DFT results

MACE-MPA-0 (machine-learned potential) run on CoAgCu4 (Amm2), superlattice with a 1 + 1 repeat finished: enthalpy of formation = 0.20 eV atom⁻¹
HSE06+D3(BJ) run on ZrSnS2TeSe (Pm), superlattice with a 1 + 1 repeat (remark: doubtful: it includes the strain energy of another functional's geometry) finished: enthalpy of formation = -0.94 eV atom⁻¹
PET-OMAD-S (machine-learned potential) run on Ca2Pb2AsP (P4mm) finished: incompressibility = 40 GPa
AM05 run on MgCd2Ga (Cmcm) finished: electronic density of states near the Fermi level (within about 0.4 eV) = 0.318 states/eV per atom
PBEsol run on Zr2Ir4SnSi (C2/m), superlattice with a 2 + 2 repeat finished: enthalpy of formation = -0.68 eV atom⁻¹
HSE12s run on Te2Se, sheet, bilayer, one layer rotated by 180°, Te directly above Se finished: computed min. direct gap = 0.837 eV
PBEsol run on InB2 (P6/mmm) finished: enthalpy of formation = 0.52 eV atom⁻¹
r2SCAN run on Ca2Cu2AsSb (Pmma) finished: enthalpy of formation = -0.85 eV atom⁻¹
rVV10 run on MnFeCo2Si2 (Pmc21), 1 + 1 superlattice (remark: doubtful: it includes the strain energy of another functional's geometry) finished: enthalpy of formation = -0.33 eV atom⁻¹
r2SCAN run on Ni2AsSe2, sheet finished: electron work function = 5.33 eV
LAK run on HfNbSeSTe2 (P3m1), superlattice with a 1 + 1 repeat (remark: doubtful: it includes the strain energy of another functional's geometry) finished: enthalpy of formation = -0.92 eV atom⁻¹
WC run on FeMoCoPt (P4/nmm), superlattice with a 1 + 1 repeat (remark: doubtful: it includes the strain energy of another functional's geometry) finished: enthalpy of formation = -0.11 eV atom⁻¹
HSE06 run on ordered Mg0.75Zn0.25S (P-43m) finished: computed energy band gap = 4.09 eV
r2SCAN run on LuScNAs (P21/m), superlattice with a 2 + 2 repeat finished: electronic density of states near the Fermi level (within about 0.4 eV) = 0.180 states/eV per atom
BEEF-vdW run on Ti4Fe3Ir (P4/mmm) finished: electronic density of states near the Fermi level (within about 0.4 eV) = 0.706 states/eV per atom, spin polarization near the Fermi level = 32.20 %, maximum spin magnetic moment on a single atom = 0.563 μB, magnetocrystalline anisotropy energy (positive for an easy axis) = 0.003 meV atom⁻¹, magnetocrystalline anisotropy constant K (K > 0 for an easy axis) = 0.033 MJ/m³, orbital magnetic moment μ_L of the most magnetic species = 0.007 μB
rev-vdW-DF2 run on chalcopyrite magnesium silicon arsenide (I-42d) (remark: doubtful: it includes the strain energy of another functional's geometry) finished: enthalpy of formation = -0.30 eV atom⁻¹
r2SCAN run on SrCaGe2O6 (Pmma), superlattice with a 2 + 2 repeat (remark: doubtful) finished: m_h* (harmonic average over directions) = 0.961 m_e
PBEsol run on PuRh3B2 (P6/mmm) finished: electronic density of states near the Fermi level (within about 0.4 eV) = 1.129 states/eV per atom, spin polarization near the Fermi level = 70.15 %, maximum spin magnetic moment on a single atom = 4.830 μB
LDA run on TaNbS (P21/m), superlattice with a 2 + 2 repeat (remark: doubtful: it includes the strain energy of another functional's geometry) finished: enthalpy of formation = -0.79 eV atom⁻¹
r2SCAN run on ordered Mo3Mg0.5Cd0.5 (Pm-3), superlattice with a 1 + 1 repeat finished: volume per atom = 16.0 Å3/atom
PET-OMat-S (machine-learned potential) run on MgSiSb2 (I-42d) finished: volume per atom = 31.0 Å3/atom
HSE06 run on RbK2Cu3P2 (R-3m) finished: volume per atom = 24.5 Å3/atom
r2SCANh run on columbite titania finished: strong-absorption onset (α = 10 μm⁻¹) = 4.118 eV, reflectivity at 589 nm = 19.29 %, RI at 589 nm = 2.566, 589 nm extinction coefficient = 0.000, RI at 193 nm = 1.899, 193 nm extinction coefficient = 1.643; vs lab value: TiO2 (phase not stated): refractive index 2.71 (average index)
HSE12 run on ScAgCuIn (F-43m) finished: computed energy band gap = 0.00 eV
PET-MAD-S 1.6 (machine-learned potential) run on IrPtAl2 (Fm-3m), 1 + 1 superlattice finished: enthalpy of formation = -0.98 eV atom⁻¹
MACE-MPA-0 (machine-learned potential) run on Ti2Ni3 (I4/mmm) finished: enthalpy of formation = -0.39 eV atom⁻¹
LDA run on Zr2ZnN (Cmcm) (remark: doubtful: it includes the strain energy of another functional's geometry) finished: enthalpy of formation = -1.39 eV atom⁻¹
BEEF-vdW run on Ti2C (dititanium carbide) (I41/amd) finished: volume per atom = 13.4 Å3/atom
PET-OMat-S (machine-learned potential) run on PdNi3Ge2 (P4mm) finished: enthalpy of formation = -0.34 eV atom⁻¹
PBEsol run on CsZnP (P63/mmc) finished: enthalpy of formation = -0.41 eV atom⁻¹
PET-OMat-S (machine-learned potential) run on MgCrN2 (P63/mmc) finished: enthalpy of formation = -0.75 eV atom⁻¹
r2SCAN run on Fe2Co2Ni3Pd3 (Pm), superlattice with a 1 + 1 repeat finished: computed energy band gap = 0.00 eV